Calculated properties

Formula, Symmetry, Functional, Real dielectric function ε_1(633 nm), Imaginary part of the relative permittivity at 633 nm
V6InSb, "Pm-3, No. 200", DFT-r2SCAN, 8.4, 26
BiNiSe, "P3m1, No. 156", r2SCAN+rVV10, 2.7, 24
HfAlSi, Cmcm, DFT-r2SCAN, 7.0, 24
Ni3Pt, "I4/mmm, No. 139", DFT-r2SCAN, -15, 24
RhGaAl4, "I41/amd, No. 141", DFT-r2SCAN, -0.11, 11
Ba2PtAu, "Amm2, No. 38", DFT-r2SCAN, 5.7, 15
Ti2Ni2Ir2GaAl, "P-4m2, No. 115", DFT-r2SCAN, 9.4, 25
Ba3Pt4Ge4, "Immm, No. 71", DFT-r2SCAN, -4.4, 12
Zr5Sn3Si, "P63/mcm, No. 193", DFT-r2SCAN, 5.9, 23
Ba2GaBiP, "P21/m, No. 11", r2SCAN+rVV10, 6.9, 6.2
SrRhSb2, "Cmcm, No. 63", r2SCAN+rVV10, -0.66, 15
Cr2MnCo, "Pmmm, No. 47", DFT-r2SCAN, 12, 25
ZrPd5, "C2/m, No. 12", DFT-r2SCAN, 5.2, 27
Sr2Pd5Pt5, Pmmm, DFT-r2SCAN, -9.8, 21
YGa2, "I41/amd, No. 141", DFT-r2SCAN, 4.8, 13
YCoSi3, Cmmm, DFT-r2SCAN, 7.9, 14
Hf2In, "I4/mmm, No. 139", DFT-r2SCAN, 5.6, 26
SbTe, "Imm2, No. 44", r2SCAN+rVV10, -5.5, 24
Y6ON5, "C2/m, No. 12", DFT-r2SCAN, 2.8, 0.24
YSc2Zn9, "R-3m, No. 166", DFT-r2SCAN, -2.8, 13
YTaPd6, P4/mmm, DFT-r2SCAN, 22, 37
Mg8GaSn2, C2/m, DFT-r2SCAN, -14, 32
Y2RhSi3, P6/mmm, DFT-r2SCAN, 3.0, 23
Hf3CoBi, "P21/m, No. 11", DFT-r2SCAN, 4.9, 20
Mn3Co8Si5, "Pm-3m, No. 221", DFT-r2SCAN, 11, 13
MgInGa4, "Immm, No. 71", DFT-r2SCAN, -17, 34
Mg3Pd2Ag3, "P-62m, No. 189", DFT-r2SCAN, -14, 5.1
Ta2WMo, Fm-3m, DFT-r2SCAN, -2.9, 15
Sc4Ga5Al, "P4/m, No. 83", DFT-r2SCAN, 2.1, 22
NiAuGa, "Cmcm, No. 63", DFT-r2SCAN, -3.9, 14
Sc5Pt6Sn, "Immm, No. 71", DFT-r2SCAN, -6.8, 10
Ba4Se2BrCl, "P2/m, No. 10", r2SCAN+rVV10, 0.01, 0.52